Relaxed structures from a DFT study of Ru substituting for Al at the Σ11 (113)[1-10] symmetric tilt grain boundary in L12 Al3Sc

They can include metastable forms and reference structures, such as a clean host or a free molecule. Learned potentials proposed many of the starting structures, and made any amorphous part.

A slab (Al131RuSc44), relaxed in r2SCAN with the first 24 atoms held:
176
Lattice="11.5587 0 0 -2.8897 9.5839 0 0 0 39.16" pbc="T T F"
Sc -1.445 7.403 18.724
Sc 4.334 7.403 18.724
Al -0.007 2.579 18.839
Al 2.896 2.579 18.839
Al 5.773 2.579 18.839
Al 8.675 2.579 18.839
Al 1.444 7.412 18.81
Al 7.224 7.412 18.81
Al 4.334 4.71 20.189
Al 10.114 4.71 20.189
Sc 1.444 4.84 20.193
Sc 7.224 4.84 20.193
Al 0.034 9.574 20.193
Al 2.855 9.574 20.193
Al 5.814 9.574 20.193
Al 8.635 9.574 20.193
Al -0.008 2.581 21.546
Al 2.897 2.581 21.546
Al 5.772 2.581 21.546
Al 8.677 2.581 21.546
Al 1.444 7.412 21.581
Al 7.224 7.412 21.581
Sc -1.445 7.401 21.663
Sc 4.334 7.401 21.663
Sc 1.393 4.696 6.501
Sc 7.213 4.747 6.473
Al 4.284 4.899 6.515
Al 6.52 9.089 6.474
Al -0.113 9.539 6.542
Al -1.476 5.015 6.553
Al 2.614 9.474 6.587
Ru 0.238 0.073 6.897
Al 8.589 7.161 7.411
Al 7.201 2.12 7.588
Sc 10.119 2.22 7.574
Al 5.702 6.87 7.648
Al 0.019 6.991 7.606
Al 2.863 6.962 7.566
Sc 4.32 2.219 7.671
Al 1.418 2.13 7.801
Al -0.016 4.341 8.939
Al 5.777 4.344 8.911
Al 2.877 4.35 8.929
Al 8.674 4.366 8.904
Sc 4.364 9.122 8.878
Al 1.44 9.153 9.003
Al 7.321 9.211 8.995
Sc -1.424 9.116 9.069
Al 5.801 1.744 10.137
Al 8.672 1.751 10.105
Al -1.454 6.489 10.117
Al 4.331 6.527 10.122
Al -0.003 1.774 10.205
Al 2.901 1.762 10.193
Sc 1.438 6.517 10.199
Sc 7.225 6.529 10.172
Al 1.442 3.926 11.443
Sc 4.337 3.93 11.413
Al 7.223 3.924 11.409
Sc 10.103 3.928 11.424
Al 2.909 8.708 11.4
Al 5.775 8.71 11.394
Al 8.658 8.706 11.443
Al 0.01 8.702 11.458
Sc 7.229 1.319 12.632
Al 10.112 1.319 12.65
Al 5.772 6.106 12.646
Sc 1.449 1.314 12.667
Al 4.343 1.313 12.652
Al -0.008 6.099 12.66
Al 2.894 6.102 12.656
Al 8.665 6.1 12.654
Al -0.004 3.497 13.904
Al 2.894 3.495 13.897
Al 5.778 3.495 13.889
Al 8.669 3.494 13.89
Al -1.445 8.283 13.907
Sc 1.451 8.287 13.887
Al 4.336 8.285 13.877
Sc 7.22 8.29 13.881
Al 0 0.885 15.127
Al 2.892 0.884 15.127
Al 5.784 0.885 15.117
Al 8.666 0.884 15.118
Al 1.445 5.668 15.142
Al 7.221 5.67 15.133
Sc -1.45 5.666 15.159
Sc 4.334 5.668 15.155
Al 0.002 7.851 16.343
Al 2.888 7.852 16.341
Al 5.78 7.852 16.339
Al 8.663 7.851 16.343
Sc 1.446 3.054 16.363
Al 4.337 3.053 16.384
Sc 7.225 3.055 16.357
Al 10.115 3.054 16.387
Sc 4.337 0.419 17.578
Sc 10.112 0.418 17.579
Al 1.445 0.469 17.633
Al 7.224 0.471 17.631
Al 0.01 5.197 17.639
Al 2.88 5.198 17.64
Al 5.788 5.196 17.639
Al 8.659 5.197 17.64
Al 0.01 5.197 22.746
Al 2.879 5.197 22.746
Al 5.789 5.197 22.746
Al 8.659 5.197 22.745
Sc 4.334 0.42 22.807
Sc 10.114 0.419 22.807
Al 1.445 0.47 22.754
Al 7.224 0.47 22.753
Sc 1.445 3.051 24.021
Al 4.335 3.053 24.006
Sc 7.224 3.051 24.021
Al 10.114 3.052 24.007
Al 2.888 7.853 24.05
Al 8.667 7.854 24.05
Al 0.001 7.854 24.051
Al 5.78 7.854 24.05
Sc -1.445 5.667 25.232
Al 1.445 5.673 25.229
Sc 4.335 5.667 25.232
Al 7.224 5.673 25.229
Al 0.004 0.879 25.263
Al 2.886 0.879 25.264
Al 5.783 0.879 25.263
Al 8.665 0.879 25.264
Al 0.005 3.493 26.49
Al 2.885 3.493 26.49
Al 5.784 3.493 26.49
Al 8.665 3.493 26.49
Al -1.445 8.278 26.523
Sc 1.445 8.29 26.511
Al 4.335 8.278 26.523
Sc 7.224 8.29 26.511
Sc 1.445 1.318 27.739
Al 4.334 1.319 27.719
Sc 7.224 1.318 27.739
Al 10.114 1.319 27.719
Al 0.007 6.088 27.718
Al 2.883 6.088 27.718
Al 5.787 6.089 27.718
Al 8.663 6.088 27.718
Sc 4.334 3.908 28.937
Sc 10.113 3.908 28.937
Al 1.444 3.902 29.031
Al 7.224 3.902 29.031
Al 0.012 8.73 29.003
Al 2.877 8.729 29.004
Al 5.791 8.729 29.003
Al 8.656 8.729 29.004
Al 0 1.753 30.218
Al 2.889 1.752 30.22
Al 5.779 1.753 30.218
Al 8.669 1.752 30.22
Al -1.445 6.54 30.157
Sc 1.445 6.509 30.168
Al 4.335 6.54 30.157
Sc 7.224 6.509 30.168
Al -0.025 4.38 31.532
Al 2.914 4.38 31.531
Al 5.754 4.38 31.532
Al 8.693 4.38 31.531
Sc -1.445 9.215 31.492
Sc 4.334 9.215 31.493
Al 1.445 9.074 31.6
Al 7.224 9.074 31.601
Al 1.445 2.369 32.603
Al 7.224 2.369 32.603
Al -0.083 6.943 32.563
Al 2.972 6.942 32.561
Al 5.696 6.943 32.563
Al 8.752 6.942 32.561
Sc 4.334 2.116 32.66
Sc 10.114 2.116 32.66

A slab (Al131RuSc44), relaxed in r2SCAN with the first 24 atoms held:
176
Lattice="11.5587 0 0 -2.8897 9.5839 0 0 0 39.16" pbc="T T F"
Sc -1.445 7.403 18.724
Sc 4.334 7.403 18.724
Al -0.007 2.579 18.839
Al 2.896 2.579 18.839
Al 5.773 2.579 18.839
Al 8.675 2.579 18.839
Al 1.444 7.412 18.81
Al 7.224 7.412 18.81
Al 4.334 4.71 20.189
Al 10.114 4.71 20.189
Sc 1.444 4.84 20.193
Sc 7.224 4.84 20.193
Al 0.034 9.574 20.193
Al 2.855 9.574 20.193
Al 5.814 9.574 20.193
Al 8.635 9.574 20.193
Al -0.008 2.581 21.546
Al 2.897 2.581 21.546
Al 5.772 2.581 21.546
Al 8.677 2.581 21.546
Al 1.444 7.412 21.581
Al 7.224 7.412 21.581
Sc -1.445 7.401 21.663
Sc 4.334 7.401 21.663
Sc 1.447 4.729 6.498
Sc 7.226 4.73 6.498
Al -1.442 4.984 6.551
Al 4.337 4.984 6.551
Al 0.083 9.556 6.591
Al 2.81 9.558 6.59
Al 5.862 9.556 6.591
Al 8.59 9.558 6.59
Al 1.446 2.105 7.56
Al 7.226 2.105 7.56
Al 0.027 6.993 7.624
Al 2.866 6.993 7.623
Al 5.807 6.993 7.624
Al 8.646 6.993 7.623
Sc 4.336 2.245 7.66
Sc 10.116 2.245 7.659
Al 0.001 4.365 8.937
Al 2.892 4.365 8.939
Al 5.78 4.365 8.937
Al 8.671 4.365 8.938
Sc -1.443 9.123 8.989
Sc 4.336 9.123 8.989
Al 1.447 9.155 8.993
Al 7.226 9.155 8.993
Al -1.443 6.514 10.124
Al 4.336 6.514 10.124
Al 0.014 1.76 10.151
Al 2.879 1.76 10.15
Al 5.793 1.76 10.152
Al 8.659 1.759 10.15
Sc 1.446 6.52 10.217
Sc 7.226 6.52 10.217
Al 1.446 3.929 11.434
Sc 4.336 3.929 11.421
Al 7.226 3.929 11.434
Sc 10.115 3.929 11.42
Al -0.004 8.706 11.429
Al 2.898 8.706 11.429
Al 5.776 8.706 11.429
Al 8.677 8.706 11.429
Sc 1.446 1.319 12.645
Al 4.336 1.314 12.641
Sc 7.225 1.319 12.645
Al 10.115 1.314 12.641
Al -0.004 6.099 12.666
Al 2.897 6.1 12.667
Al 5.775 6.1 12.666
Al 8.677 6.1 12.666
Al -0.003 3.492 13.894
Al 2.895 3.492 13.895
Al 5.777 3.492 13.895
Al 8.674 3.492 13.894
Al -1.444 8.284 13.896
Sc 1.446 8.288 13.886
Al 4.335 8.284 13.896
Sc 7.225 8.288 13.885
Al 0.002 0.884 15.12
Al 2.888 0.883 15.12
Al 5.782 0.884 15.12
Al 8.667 0.883 15.12
Al 1.446 5.67 15.141
Al 7.225 5.67 15.141
Sc -1.444 5.664 15.163
Sc 4.335 5.664 15.164
Al 0.003 7.851 16.343
Al 2.887 7.851 16.343
Al 5.782 7.851 16.343
Al 8.666 7.85 16.343
Sc 1.445 3.053 16.358
Al 4.335 3.052 16.386
Sc 7.225 3.053 16.358
Al 10.114 3.052 16.386
Sc 4.334 0.419 17.576
Sc 10.114 0.419 17.576
Al 1.445 0.472 17.636
Al 7.225 0.471 17.635
Al 0.01 5.196 17.641
Al 2.879 5.196 17.642
Al 5.79 5.196 17.641
Al 8.659 5.197 17.641
Al 0.01 5.199 22.749
Al 2.878 5.198 22.744
Al 5.789 5.197 22.744
Sc 4.333 0.42 22.805
Sc 10.115 0.42 22.805
Al 1.445 0.469 22.758
Al 7.224 0.47 22.756
Al 8.658 5.199 22.75
Al 10.114 3.05 24.01
Sc 1.447 3.055 24.023
Al 4.335 3.051 24.01
Sc 7.223 3.054 24.024
Al 5.781 7.853 24.049
Al 0.001 7.857 24.051
Al 2.888 7.854 24.05
Al 8.668 7.855 24.051
Sc -1.444 5.666 25.237
Al 1.452 5.674 25.24
Sc 4.334 5.667 25.227
Al 7.217 5.674 25.241
Al 0.003 0.874 25.262
Al 2.886 0.874 25.262
Al 5.786 0.873 25.268
Al 8.664 0.874 25.267
Al -0.001 3.477 26.488
Al 2.883 3.5 26.496
Al 5.791 3.502 26.498
Al 8.667 3.479 26.489
Al -1.445 8.278 26.517
Sc 1.457 8.281 26.514
Al 4.335 8.274 26.521
Sc 7.213 8.284 26.515
Sc 1.444 1.305 27.736
Al 4.343 1.295 27.72
Al 10.105 1.302 27.728
Al 0.025 6.08 27.709
Al 8.642 6.079 27.707
Sc 7.226 1.288 27.75
Al 2.953 6.111 27.808
Al 5.72 6.112 27.807
Sc 4.337 3.877 28.929
Sc 10.111 3.904 28.932
Al 1.434 3.891 29.012
Al 7.236 3.89 29.016
Al 0.035 8.733 28.998
Al 8.634 8.738 29
Al 2.975 8.594 29.088
Al 5.699 8.602 29.088
Ru 4.338 6.469 30.104
Al -1.445 6.552 30.13
Al 5.785 1.745 30.217
Al 8.674 1.741 30.212
Al -0.004 1.755 30.215
Al 2.884 1.759 30.219
Sc 1.402 6.502 30.156
Sc 7.269 6.512 30.153
Al 5.706 4.438 31.448
Al -0.019 4.388 31.524
Al 2.953 4.416 31.454
Al 8.702 4.409 31.514
Sc -1.441 9.234 31.483
Al 1.434 9.09 31.575
Al 7.238 9.114 31.571
Sc 4.333 9.344 31.616
Al 3.024 6.984 32.391
Al 5.663 7.001 32.398
Al -0.081 6.943 32.531
Al 8.741 6.958 32.533
Al 1.458 2.411 32.588
Al 7.208 2.485 32.6
Sc 4.342 2.129 32.657
Sc 10.104 2.159 32.651
